Computed values

When a free-standing 2D crystal of CrRuCl6 is calculated with r2SCAN, the net magnetic moment is 0.50 μB/atom.
We ran PBEsol on cubic Cs4SeS4 (No. 215) (biaxial ε_∥ = +4.5%, (111) plane) and found that its lowest optical phonon at the zone centre (negative if imaginary) is 21.67 cm⁻¹, its mean electronic relative permittivity is 4.244 and its long-wavelength refractive index (mean over directions) is 2.060.
When tetragonal ordered BaHf0.5Zr0.5O3 (No. 123) is calculated with HSE06, the computed band gap is 4.77 eV.
We ran B3LYP on tetragonal Bi2MnSr (No. 119) (+1.5% uniaxial strain parallel to [110]) and found that its net magnetic moment is 0.00 μB/atom.
We ran PBE on Na2WSe4 (P-62m) and found that its formation energy is -0.54 eV/atom.
When wurtzite SnC (No. 186) is calculated with PBE0, the computed smallest direct gap is 2.297 eV.
We ran HSE06@PBE on monoclinic ordered Ge0.5Si2.5N4 (No. 6) (biaxial ε_∥ = -4.5%, (001) plane) and found that its computed band gap is 5.45 eV.
When tetragonal IrLaGe3 (No. 107) (+2% biaxial (001) strain at constant perpendicular cell length) is calculated with r2SCAN, the mean distance to the nearest neighbour is 2.623 Å, the shortest distance from La to its first shell of neighbours is 3.295 Å and the longest distance from La to its first shell of neighbours is 3.603 Å.
We ran LDA on rhombohedral Sr2N (No. 166) (cell parameters taken from Ba2N) and found that its density of states within about 0.2 eV of the Fermi level is 0.312 states/eV per atom and its mean Fermi velocity is 4.869 10⁵ m/s.
We ran MACE-MPA-0 (machine-learned potential) on rhombohedral MgGaAlSe4 (No. 160) and found that its volume is 24.6 Å³/atom.
When α-SnCN2H5I3 (No. 38) (+1.5% uniaxial strain parallel to [010]) is calculated with PBEsol+D3(BJ), the mean electron effective mass is 0.21 m_e.
When monoclinic Nb4TaZrN6 (No. 12) (at 7.5 GPa) is calculated with PBEsol, the density of states within about 0.4 eV of the Fermi level is 0.318 states/eV per atom.
When tetragonal Ti2EuCaO6 (No. 121) is calculated with HSE06, the largest spin moment on one atom is 6.650 μB.
We ran PBE on Ti2SiGe (P2/m) (-3.6% uniaxial strain along [100]) (remark: without LO-TO splitting) and found that its highest zone-center phonon frequency is 341 cm-1.
We ran PBEsol on Ti5CN4 (C2/m) (-2% biaxial strain in the (001) plane) and found that its longest distance from Ti to its first shell of neighbours is 2.143 Å and its strain normal to the (001) plane is 1.069 %.
When a free-standing 2D crystal of SnHfSe4 (uniaxial ε = +1% along the shortest lattice translation) is calculated with PBE, the transverse strain in the plane is -0.346 %.
When monoclinic ordered InGa0.5Al0.5O3 (No. 8) is calculated with LDA, the formation energy is -2.27 eV/atom.
We ran GW (G0W0@PBE) on cubic KBH4 (F-43m) (+2% uniaxial strain along [110]) and found that its computed smallest direct gap is 9.544 eV.
When YScInN3 (P-3m1) (P-3m1 order with 0% unlike pairs) is calculated with PET-OMat-S (machine-learned potential), the volume is 13.1 Å³/atom.
When trigonal YLaO3 (No. 156) (biaxial ε_∥ = +2.4%, (0001) plane) is calculated with PBEsol, the mean electron effective mass is 0.96 m_e.
We ran HSE06@PBE on 3R-MoS2 and found that its computed band gap is 1.40 eV.
We ran PBE on orthorhombic Bi6Mn2Ca5 (No. 55) and found that its net magnetic moment is 0.62 μB/atom.
We ran PBE on trigonal ordered AlP0.375As0.25Sb0.375 (No. 156) (remark: doubtful: the gap is so narrow that the bands may be crossed or inverted) and found that its computed smallest direct gap is 0.093 eV.
When tetragonal Ru2HfY (No. 123) (biaxial ε_∥ = -2.4%, (001) plane) is calculated with PW91, the density of states within about 0.2 eV of the Fermi level is 0.407 states/eV per atom and the mean Fermi velocity is 6.898 10⁵ m/s.